Simulation summary

Within PBE0-D3(BJ)/SMD//B3LYP-D4, the aqueous oxidation of the Si-Si bond of Si(SiH3)F2-SiH3 (a cluster model of silicon) by H2O2 (1 further explicit water, etchant at 1 mol/L, multistep oxidation) (remark: this method missed its lab check; the change with temperature is unreliable) is found to have a log10(k_Eyring/s⁻¹) per bond at 80 °C with 1 mol/L etchant of -4.0.

the aqueous oxidation of the Ga-P bond of Ga(OH)2(H2O)-PH2 (a cluster model of GaP) by HO2⁻ (3 further explicit waters, etchant at 1 mol/L, multistep oxidation) was studied in ωB97M-V/SMD//B3LYP-D4 (remark: this method missed its lab check; probably too high, as this functional overestimates saddles with a long O-O bond; includes the metal's uptake of water; the metal may hold too few waters), where its electronic energy of the first transition state relative to the separated reactants (P-O forms, O-O breaks and 2 H transfers) equals 8.1 kJ/mol.

A Hf_Al-v_Al pair in sapphire (aluminum(III) oxide) (charge 0, spin 1, about C1 symmetry, nucleus: Al with 6 O at 1.84 to 1.99 Å, 3.38 Å from the atom with the most spin) was studied in HSE06 (remark: the isotropic part lacks core polarization), where its isotropic hyperfine parameter a for ²⁷Al equals -9.89 MHz and its axial part b of the aluminum-27 hyperfine interaction (A∥ = A_iso + 2b) equals 0.58 MHz.

Within r2SCAN with a full core hole, an O atom (neighbours Zn at 1.95 Å (which has 4 O), In at 2.06 Å (5 O), In at 2.13 Å (6 O)) in a-InZnO (In:Zn = 5:1) (sample 2, generated by quenching, no defect introduced, smeared by 1 eV, energy axis anchored to the peak position measured for ZnO) (remark: such values missed their lab check; a learned potential made the glass) is found to have an oxygen K-edge photoabsorption onset (defined by σ reaching 0.25 Mb) of 531.09 eV, an O K-edge XAS centroid (528–548 eV) of 538.53 eV, a position of the 1st of 4 absorption peaks at the O K edge of 532.4 eV, a photon energy of O K-edge absorption peak 2 of 4 of 534.8 eV, an O K-edge XAS peak energy E_peak (3rd of 4) of 538.1 eV and an oxygen K-edge absorption peak energy (4th of 4 peaks) of 546.6 eV.

Within LAK on r2SCAN geometries, an O atom (bonded to 3 Ga and 1 Zn; 3.32 Å from the defect) at an O vacancy (charge +2; the missing O was bonded to 3 Ga; nearest metals Ga at 2.2 Å, Ga at 2.5 Å, Ga at 2.6 Å, Ga at 3.1 Å and Zn at 3.1 Å) in amorphous Ga-Zn oxide (Ga:Zn = 5:1) (remark: such values missed their lab check; a learned potential made the glass) is found to have a ¹⁷O quadrupole coupling constant (C_Q) of 2.74 MHz.

Within HSE06 on r2SCAN+rVV10 geometries, La in place of Hf paired with a vacancy of O at the 180° domain wall on (100) in polar orthorhombic (Pca21) HfO2 (with the tetragonal pattern reversed and the polar layers in register, charge +1, defect at (0, 0, 0) and (-0.25, -0.25, 0.25) of the non-polar parent's cell, 3-fold O site, one defect per 51 Å² of wall) (remark: not checked against measurements; uncorrected for its images' field, which can attract the wall) is found to have an absolute energy difference between the two domains of 0.002 eV.

Within ωB97M-V//r2SCAN+rVV10, the reaction Zr(OiPr)3* + F* + iPrOH(g) → Zr(OiPr)4* + HF(g) at the added Zr atom (originally bonded to 6 F) on β-ZrF4(100) plus one ZrF4 formula unit (1.54 nm² surface cell) (remark: not checked against measurements; a state may be metastable) is found to have a reaction energy of the ligand uptake step of -0.02 eV.

Within harmonic transition-state theory on RPBE//rev-vdW-DF2, the reaction N2* → 2 N* on Sc/Si-terminated ScSi(010) (axes c < a < b) (remark: a lower minimum than the products' lies just after the saddle; an earlier saddle may be higher; no saddle was found on the path) is found to have a log10(k_rev/s⁻¹) at 300 °C, per site at unit coverages of 2.5.

ZnSe (F-43m) with Li on 6.25% of the Zn sites (1.4×10²¹ cm⁻³) (periodic array of neutral dopants, at the undoped r2SCAN lattice, site symmetry -43m) was studied in r2SCAN (remark: not checked against measurements), where its mean Li nearest-neighbour bond length equals 2.479 Å, its Li off-centering distance equals 0.00 Å and its mean nearest-neighbour distance at the substitution site in the pristine host equals 2.454 Å.

the gas-phase dissociative electron attachment e⁻ + In(NH2)(NHtBu)2 → In(NHtBu)2 + NH2⁻ was studied in B2GP-PLYP-D3(BJ)//ωB97X-D3(BJ) (remark: not checked against measurements), where its thermochemical threshold at 0 K equals 2.34 eV.

A Si_C-H_i pair in 4H-carborundum (space group P63mc) (quasi-cubic (k) C site, total magnetic moment 0 μB for q = +1 and 1 μB for q = 0, metastable configuration for q = 0) was studied in DD-r2SCAN (remark: one charge is never the lowest (negative U); such values missed their lab check), where its emission bandwidth at 0 K for hole capture by a center of charge 0 equals 0.59 eV.

A Ga atom (neighbours O at 1.85, 1.87 and 1.91 Å; H at 1.55 Å; nearest metal Ga at 3.09 Å; 1.55 Å from the defect) at interstitial H (charge -1; as H on metal; nearest metals Ga at 1.6 Å, Ga at 2.5 Å, Zn at 2.7 Å, Ga at 2.8 Å and Zn at 3.0 Å) in a-GaZnO (Ga:Zn = 1:1) was studied in HSE06 ΔSCF on r2SCAN geometries (remark: not checked against measurements; a learned potential made the glass; usually not the lowest form at this charge; includes a lasting rearrangement of the glass; without the cell's charged background, about 0.2 eV higher per unit of positive charge), where its ΔBE(Ga 2p) relative to the Ga mean in the defect-free film equals -0.24 eV.

The reaction H2O(g) + C2H5* → OH* + C2H6(g) (exchange with a surface group; the molecule's H atom bonds to the surface group's C atom, and the rest of the molecule stays on the surface) at a surface Ga atom on otherwise clean GaN(11-20) surface (H adsorbed on a neighbouring N atom, 1.14 nm² slab cell) was studied in transition-state theory on r2SCAN+rVV10 (remark: not checked against measurements), where its log10 r (r in s⁻¹ per free site), from the gas phase at 1 Torr and 700 °C equals 3.5, its log10 r (r in s⁻¹ per free site), from the gas phase at 1 Torr and 900 °C equals 3.4, its log10 r (r in s⁻¹ per free site), from the gas phase at 1 Torr and 1100 °C equals 3.3, its log10 of the rate constant in s⁻¹ from the adsorbed state at 700 °C equals 6.9, its log10 of the rate constant in s⁻¹ from the adsorbed state at 900 °C equals 8.0 and its log10 of the rate constant in s⁻¹ from the adsorbed state at 1100 °C equals 8.8.

Within r2SCAN, the Al_Mo–Cl_Mo defect pair in molybdenum (Mo) (space group Im-3m) (108-site cell, d = 3.07 Å (sites 2.73 Å apart), no host neighbours in common) (remark: this method missed its lab check on indium's pairs in Cu and Ag; may not be converged with the k-mesh) is found to have an E_bind (> 0 attractive, < 0 repulsive) of -0.059 eV.

The band of the skeletal bend at C bonded to O and Ru (mixed with the skeletal bend at Ru bonded to two C and three O; torsion of OH bonded to Si; the lower in wavenumber of 2 such; one mode per cell) at the reacting site after the step O-Ru(C5H5)(CO)2* + H2O → O-Ru(OH)(CO)2* + CpH (earlier: RuCpEt(CO)2 binds at O-H and loses Et as C2H6) on α-cristobalite SiO2(101) with a single-silanol density of 4.9 nm⁻² (cell area 1.6 nm²) was studied in r2SCAN+rVV10 (remark: not checked against measurements; the product may have lower forms; less sure, as it couples to atoms that were held), where its infrared intensity I_⊥ (per cell, field perpendicular to the surface plane) equals 2.5 km/mol.

The etch step *ZnF + HCl(g) → *ZnF-Cl + H (on 1 F), where Cl is shared with Zn (HCl splitting its H-Cl bond) on fluorinated wurtzite ZnO(0001) with 5.6 bridging F per nm² (site Zn initially bonded to O (1.93 Å), O (1.93 Å), O (1.94 Å) and F (2.07 Å), 1.08 nm² cell) was studied in r2SCAN+rVV10 (remark: the polar slab has an unscreened field), where its calculated electronic gap of the starting thin slab model, counting surface states equals 1.59 eV and its calculated E_gap (thin slab, incl. surface states, products adsorbed) equals 1.62 eV.

Within r2SCAN with HSE06 band edges, Ir on In's site in InAl3As4 (space group P-43m) (an ordered alloy) (remark: such peaks were too low in GaN) is found to have a PL peak position for radiative hole capture by the -1 charge state of 1.01 eV.

Within r2SCAN ΔSCF, the nearest metal to an H on metal at an O vacancy holding one H (charge -1; with two electrons trapped on metals) in a-InGaZnO (In:Ga:Zn = 2:1:2) (remark: not checked against measurements; a learned potential made the glass; most sites may ionize in a larger cell; some sites include a lasting rearrangement of the glass; most sites are probably less stable than at charge +1) is found to have a dispersion (1 s.d.) of gallium 2p core-level shifts among the 7 such sites occupied by gallium of 0.21 eV.

CH3CH2I(a) → CH2CH2I(a) + H(a) on Ru(0001) precovered with 1.3 hexafluoroacetylacetonato ligands/nm² (1.59 nm² cell, hfac: hexafluoroacetylacetonate) was studied in harmonic transition-state theory on RPBE//rev-vdW-DF2 (remark: may be too fast, as any rise to the separated fragments isn't counted; a reactant or product has no intact minimum; further bonds break past the saddle), where its log10 of the forward rate coefficient in s⁻¹ at 200 °C equals 11.3, its log10 of the forward rate coefficient in s⁻¹ at 300 °C equals 11.7 and its log10 of the forward rate coefficient in s⁻¹ at 400 °C equals 11.9.

an intermediate of the gas-phase ligand exchange Sc(Me-amd)3 + AlH3 → ScH(Me-amd)2 + AlH2(Me-amd) (singlet, with both the old and the new bonds; Me-amd: N,N'-dimethylacetamidinate) was studied in r2SCAN-D4//ωB97X-D3(BJ) (remark: not checked against measurements), where its enthalpy relative to the separated reactants at 298 K equals -168.4 kJ mol⁻¹.

An O atom (in C5CrO5; bonded to C; O-C 1.15 Å) of the adsorbed product of the step Cr(CO)6 → Cr(CO)5* + CO on HfO2(-111) (monoclinic, hydroxylated, 2.3 terminal OH nm⁻² + 2.3 bridging OH nm⁻²) (coverage 0.76 × 10¹⁴ cm⁻²) was studied in PBEsol ΔSCF on r2SCAN+rVV10 geometries (remark: its lab check passed, but had no case like this; the product may have lower forms; less sure, as electrons probably drifted into a level that the hole pulls down), where its O 1s core-level binding energy (CLBE, from the surface's pre-adsorption vacuum level, aligned to one measured peak) equals 538.06 eV and its O 1s binding energy shift relative to the substrate peak equals 2.72 eV.

Within r2SCAN+rVV10, one triplet O2 molecule in Sc2O3 in the amorphous state (at one cell's bottleneck, in a ring of 4 Sc and 4 O atoms, centred 1.84 Å from the nearest atom of the undisturbed glass, closest contact O to O 2.08 Å, at the transition state) (remark: a learned potential made the glass; bonds of the glass change; the search can miss sites where the gas takes an electron or reacts; for the intact gas, which may also react with the glass; the gas is partly an ion, which semilocal DFT favours; some of the gas's spin passes to the glass; a lower path may be missing) is found to have a QTAIM charge of the molecule of -0.80 e, a proportion of the isolated molecule's spin that remains localised on it of 0.54, an intramolecular bond distance of 1.383 Å, a largest atomic displacement u_max (glass atoms only) of 0.69 Å and a glass-network distortion energy ΔE_dist of 2.57 eV.

Si on In's site next to interstitial O in bixbyite In2O3 (space group Ia-3) (charge -1, C1 symmetry, local vibrational mode: the highest of 6 found about its light atoms, mainly a stretch of Si-O) was studied in r2SCAN (remark: its lab check passed, but had no case like this; further local modes may be missing), where its harmonic vibrational wavenumber equals 965 cm^-1, its harmonic vibrational frequency with silicon-30 substituted for the defect's silicon-28 atom equals 958 cm^-1, its harmonic wavenumber after ¹⁶O → ¹⁸O isotopic substitution of the defect's oxygen equals 929 cm^-1 and its harmonic wavenumber after ¹⁶O → ¹⁸O isotopic substitution of one oxygen atom 1.66 Å from the defect's silicon equals 963 cm^-1.

Within PBEsol, Mg₁/h-BN monolayer (single adatom) (remark: the same calculation in r2SCAN+rVV10 missed its lab check on barriers; a barrier under about 0.01 eV isn't resolved) is found to have a lowest-barrier direction's hop activation energy of 0.000 eV.